Calculated properties

compound; system; functional; remark; result
In2O3 (amorphous); "O atom (bonded to 3 In; 3.48 Å from the defect) at interstitial H (charge +1; as a hydroxyl; nearest metals In at 2.7 Å, In at 2.7 Å, In at 2.8 Å, In at 3.1 Å and In at 3.3 Å)"; r2SCAN; "such values missed their lab check; a learned potential made the glass; includes a lasting rearrangement of the glass"; "electric quadrupole coupling constant C_Q of the O-17 nucleus 3.87 MHz; EFG tensor asymmetry 0.43"
amorphous InGaZnO4 (cooled at 3 K/ps); O atom (bonded to 2 In and 1 Ga at 1.83 to 2.24 Å), defect-free, quenched sample 1; r2SCAN with semicore states; "such values missed their lab check; a learned potential made the glass"; electric quadrupole coupling constant C_Q of the O-17 nucleus 5.00 MHz
amorphous oxide of In and Zn in the atomic ratio 1:2; O atom (bonded to 2 In and 2 Zn at 1.89 to 2.30 Å), undefected host, quenched structure no. 2; r2SCAN; "such values missed their lab check; a learned potential made the glass"; "electric quadrupole coupling constant C_Q of the O-17 nucleus -2.02 MHz; EFG tensor asymmetry 0.14"
amorphous oxide of Ga and Zn in the atomic ratio 1:5; "O atom (bonded to 3 Zn; 3.08 Å from the defect) at interstitial H (charge -1; as H on metal; nearest metals Zn at 1.6 Å, Zn at 1.8 Å, Zn at 1.9 Å, Zn at 3.3 Å and Zn at 3.4 Å)"; LAK on r2SCAN geometries; "such values missed their lab check; a learned potential made the glass; usually not the lowest form at this charge"; electric quadrupole coupling constant C_Q of the O-17 nucleus 4.17 MHz
amorphous oxide of In and Ga in the atomic ratio 2:1; "O atom (bonded to 2 In and 1 Ga; 2.63 Å from the defect) at interstitial H (charge -1; as H on metal; nearest metals Ga at 1.8 Å, In at 1.8 Å, In at 2.9 Å, Ga at 3.0 Å and Ga at 3.3 Å)"; r2SCAN; "such values missed their lab check; a learned potential made the glass; usually not the lowest form at this charge; the sign means little, as η is near 1"; "electric quadrupole coupling constant C_Q of the O-17 nucleus -3.96 MHz; EFG tensor asymmetry 0.95"
In-Ga-Zn oxide (amorphous, 1:1:2 metal atomic ratio); "O atom (bonded to 1 In and 2 Ga; 3.17 Å from the defect) at interstitial H (charge +1; as a hydroxyl; nearest metals In at 2.5 Å, Zn at 2.5 Å, In at 2.7 Å, In at 2.7 Å and Zn at 2.7 Å)"; LAK on r2SCAN geometries; "such values missed their lab check; a learned potential made the glass"; electric quadrupole coupling constant C_Q of the O-17 nucleus 5.20 MHz
In-Ga-Zn oxide (amorphous, 4:2:3 metal atomic ratio); "O atom (bonded to 2 In and 1 Zn; 3.13 Å from the defect) at an O vacancy (charge 0; the missing O was bonded to 1 In, 1 Ga and 1 Zn; nearest metals Ga at 1.5 Å, In at 1.7 Å, Zn at 2.3 Å, In at 3.2 Å and Zn at 3.4 Å)"; LAK on r2SCAN geometries; "such values missed their lab check; a learned potential made the glass"; electric quadrupole coupling constant C_Q of the O-17 nucleus 4.39 MHz
amorphous oxide of Ga and Zn in the atomic ratio 2:1; O atom (bonded to 2 Ga and 1 Zn at 1.87 to 1.93 Å), undefected host, quenched structure no. 1; r2SCAN; "such values missed their lab check; a learned potential made the glass"; "electric quadrupole coupling constant C_Q of the O-17 nucleus 5.17 MHz; EFG tensor asymmetry 0.40"
In-Ga-Zn oxide (amorphous, 3:1:2 metal atomic ratio); O atom (bonded to 3 In and 1 Zn at 2.14 to 2.20 Å), undefected host, quenched structure no. 6; r2SCAN; "such values missed their lab check; a learned potential made the glass"; "electric quadrupole coupling constant C_Q of the O-17 nucleus -1.43 MHz; EFG tensor asymmetry 0.56"
In-Ga-Zn oxide (amorphous, 2:1:1 metal atomic ratio); "O atom (bonded to 4 In; 2.78 Å from the defect) at an O vacancy holding two H (charge 0; as two H on metals; the missing O was bonded to 1 In, 1 Ga and 1 Zn; nearest metals Zn at 1.5 Å, Ga at 2.0 Å, In at 2.2 Å, Ga at 2.8 Å and Zn at 3.7 Å)"; r2SCAN; "such values missed their lab check; a learned potential made the glass"; "electric quadrupole coupling constant C_Q of the O-17 nucleus 1.30 MHz; EFG tensor asymmetry 0.84"
amorphous oxide of In and Zn in the atomic ratio 5:1; O atom (bonded to 2 In and 1 Zn at 1.89 to 2.08 Å), undefected host, quenched structure no. 2; r2SCAN; "such values missed their lab check; a learned potential made the glass"; "electric quadrupole coupling constant C_Q of the O-17 nucleus -5.01 MHz; EFG tensor asymmetry 0.64"
amorphous In-Ga-Zn oxide (In:Ga:Zn = 3:1:1); "O atom (bonded to 2 In, 1 Ga and 1 Zn; 3.96 Å from the defect) at interstitial H (charge -1; as a hydroxyl; nearest metals In at 2.4 Å, In at 2.5 Å, In at 2.9 Å, Ga at 2.9 Å and Ga at 3.3 Å)"; LAK on r2SCAN geometries; "such values missed their lab check; a learned potential made the glass; metals trap two of the electrons, and in HSE06 such forms are almost never as stable as charge +1; the sign means little, as η is near 1"; electric quadrupole coupling constant C_Q of the O-17 nucleus -1.09 MHz